{"compound": "amorphous HfO2 bearing 6.7 OH groups per square nanometer", "system": "Si atom (bonded to 2 N and 2 C) of intact adsorbed SiMe2(NMe2)2, coverage 0.84 per nm²", "method": "r²SCAN on r²SCAN+rVV10 geometries", "remark": "one small patch, and a learned potential made the glass", "atoms-in-molecules (AIM) charge on Si in the ground state [e]": 2.92, "final-state partial charge on Si from Bader analysis, including the charge of the core hole [e]": 2.35, "adsorbate Bader electron gain in the core-hole state (overstates charge transfer)": 0.10}
{"compound": "C", "space_group": "Fd-3m", "system": "Zn on C's site, in its lowest form at each charge", "method": "hybrid DFT (HSE06)", "hydrostatic strain-induced shift in formation energy for charge state q = -2 at ΔV/V = -1.5%, with EF at the valence band maximum [meV]": 469, "hydrostatic strain-induced shift in formation energy for charge state q = -2 at ΔV/V = +1.5%, with EF at the valence band maximum [meV]": -460, "formation energy relative to the unstrained crystal at -2% biaxial strain in the (001) plane, most stable orientation, defect charge -2, Fermi energy at the valence band edge [meV]": 808, "formation energy relative to the unstrained crystal at +2% biaxial strain in the (001) plane, most stable orientation, defect charge -2, Fermi energy at the valence band edge [meV]": -1588, "formation enthalpy change of the defect in charge state -2 with uniaxial loading along [110] to -1% strain, preferred orientation, Fermi energy at the valence-band edge [meV]": 164, "formation enthalpy change of the defect in charge state -2 with uniaxial loading along [110] to +1% strain, preferred orientation, Fermi energy at the valence-band edge [meV]": -396}
{"compound": "isolated neutral S–Ti diatomic system", "system": "lowest electronic state found, relative to the separate atoms", "method": "scalar-relativistic CCSD(T)", "remark": "not checked against measurements", "interaction energy ΔE_int at 0.45 Å [eV]": 1041.2, "interaction energy ΔE_int at 0.5 Å [eV]": 781.3, "interaction energy ΔE_int at 0.6 Å [eV]": 468.4, "interaction energy ΔE_int at 0.7 Å [eV]": 299.5, "interaction energy ΔE_int at 0.8 Å [eV]": 187.6, "interaction energy ΔE_int at 0.9 Å [eV]": 114.4}
{"compound": "gas-phase reaction Hf(CH3O)3Cp + cyclo[OSiH2OSiH2OSiH2] → Hf(OSiH2OSiH2OSiH2OCH3)(CH3O)2Cp", "system": "second reactant: a molecular model of a siloxane ring of three Si; surface modeled: silica", "method": "transition-state theory with Eckart tunneling on PW6B95-D3(BJ)//ωB97X-D3(BJ)", "remark": "not checked against measurements; overstated, as the saddle lies below the reactants", "log10(k∞/cm³ molecule⁻¹ s⁻¹) at 100 °C": -12.4, "log10(k∞/cm³ molecule⁻¹ s⁻¹) at 200 °C": -13.3, "log10(k∞/cm³ molecule⁻¹ s⁻¹) at 300 °C": -13.9, "log10(k∞/cm³ molecule⁻¹ s⁻¹) at 400 °C": -14.3}
{"compound": "chlorine substituting for oxygen in amorphous InGaZnO4", "system": "at an O site originally bonded to Ga at 1.86 Å, Zn at 1.97 Å, In at 2.21 Å, Fermi level at the conduction band minimum, against ½Cl2 and ½O2", "method": "DFT (r2SCAN)", "remark": "a learned potential made the glass; not checked against measurements; one site in one model; in a larger cell the conduction band may take its electrons; includes a lasting rearrangement of the glass", "defect formation energy E^f[X^q] for q = -1 [eV]": 3.48}
{"compound": "α-Al2O3", "space_group": "R-3c", "system": "interstitial Ta", "method": "DFT (r2SCAN)", "remark": "the guest may have taken a host atom's site", "shortest Ta–O separation, defect charge +5 [Å]": 1.85, "shortest Ta–O separation, defect charge +4 [Å]": 1.87}
{"compound": "atomic O adsorbed on Mo(110) precovered with 4.5 N(CH3)2 per nm²", "system": "1.12 nm² cell", "method": "r²SCAN+rVV10//rev-vdW-DF2", "remark": "the same calculation in rev-vdW-DF2 missed its lab check on clean surfaces", "formation energy w.r.t. H2O(g) + H2(g) [eV]": -1.86, "ΔE_ads relative to the clean surface (positive = weaker adsorption) [eV]": 0.05}
{"compound": "W cluster with 4 atoms on Ta(110)", "system": "unreacted with the surface", "method": "RPBE", "remark": "the same calculation in r2SCAN+rVV10 missed its lab check", "energy of the heaped or upright form less the flat-lying form [eV]": 1.93}
{"compound": "Ti(NMe2)4 adsorbed on bare monoclinic ZrO2(-111)", "system": "coverage 0.75 per nm², intact", "method": "r²SCAN+rVV10", "remark": "not checked against measurements", "E_slab+ads − E_slab − E_ads,free [eV]": -3.02}
{"compound": "wurtzite-type AlN with lithium substituted on 2.08% and silicon on 4.17% of the cation sites", "system": "stress-free, one quasi-random Al45Si2LiN48 cell", "method": "DFT (PBEsol)", "piezoelectrically stiffened longitudinal sound velocity along the c axis [km/s]": 10.74}
{"compound": "gaseous RuCl2(OH)", "system": "name: dichloro(hydroxo)ruthenium", "method": "ωB97M-V//ωB97X-D3(BJ)", "remark": "a ground state's spin is unsure", "ground-state 2S + 1 value": 4}
{"compound": "gaseous AlMe(NH2)2", "system": "name: diamido(methyl)aluminium", "method": "ωB97M-V without VV10//ωB97X-D3(BJ)", "μ_tot [D]": 0.49}
{"compound": "CH3C(O)CHCCH on the Sc/Si-terminated ScSi(010) surface (c < a < b setting)", "method": "optB88-vdW//rev-vdW-DF2", "remark": "the same calculation in rev-vdW-DF2 missed its lab check; the program warned about an electronic state", "formation energy relative to CH4(g), H2O(g) and H2(g) [eV]": 3.70}
{"compound": "amorphous SiO2 surface bearing 4.1 OH groups per nm²", "system": "reaction O-H* + HfCpCl3 → O-HfCl3* + CpH (HfCpCl3 = trichloro(cyclopentadienyl)hafnium) at a full inhibitor layer of (dimethylamino)trimethylsilane (bound by SiMe3(NMe2) + H* → SiC3H9* + C2H7N; 2.8 per nm²), 1.45 nm² cell, gas at 10 Pa", "method": "transition-state theory on HSE06-D3(BJ)//r²SCAN+rVV10", "remark": "not checked against measurements; a higher saddle may lie on the way; one patch of a glass that a learned potential made; the slab has a lower form; with estimated vibrations", "log10 of net reaction events per site per second at 150 °C, disregarding competing reactions": -30.9, "log10 of net reaction events per site per second at 250 °C, disregarding competing reactions": -25.5, "log10 of net reaction events per site per second at 350 °C, disregarding competing reactions": -21.8}
{"compound": "missing oxygen atom in amorphous In-Ga-Zn oxide with In, Ga and Zn in the atomic ratio 3:2:1", "system": "174-atom sample no. 6", "method": "HSE06 + transition-state theory with r²SCAN prefactors", "remark": "a learned potential made the glass; not checked against measurements", "log10 of the defect diffusion coefficient in cm²/s for charge state +2 at 100 °C": -19.4, "log10 of the defect diffusion coefficient in cm²/s for charge state +2 at 200 °C": -15.1, "log10 of the defect diffusion coefficient in cm²/s for charge state +2 at 300 °C": -12.3, "log10 of the defect diffusion coefficient in cm²/s for charge state +2 at 400 °C": -10.4}
{"compound": "gaseous BMe2(NMe2)", "system": "name: (dimethylamino)dimethylborane", "method": "ωB97M-V//ωB97X-D3(BJ)", "remark": "not checked against measurements", "adiabatic ionization energy [eV]": 8.38}